1. cobalt sulfoantimonide (CoSbS) (space group No. 198), ε_[001] = -0.5%, uniaxial: PBE0 (remark: doubtful: the step to a band edge, which was taken from another method's bands, may not hold here) calculated band gap 2.23 eV [lab value: unstrained CoSbS (pararammelsbergite type, Pbca): band gap = 0.5 eV (thermal gap, from data above 600 K, resistivity vs temperature)]
2. WReS2Se2 (space group P-6m2), -0.8% biaxial strain in the (11-20) plane: PBE+D3(BJ) lattice constant a 3.133 Å, lattice constant c 12.53 Å, density 9.184 g/cm³, mean distance to the nearest neighbour 2.466 Å, shortest distance from W to its first shell of neighbours 2.403 Å, longest distance from W to its first shell of neighbours 2.409 Å
3. ordered Ba₀.₅Sr₀.₅TiO₃ (space group No. 123), (110) plane strained biaxially by -1%: DFT-PBE hole mass (harmonic mean over directions) 1.151 m_e, energy relative to the unstrained cell 3.067 meV/atom, mean in-plane stress, positive in tension -3.663 GPa
4. ordered Ba₀.₅Sr₀.₅Sb₂O₆ (space group No. 10): RPBE calculated smallest direct gap 3.271 eV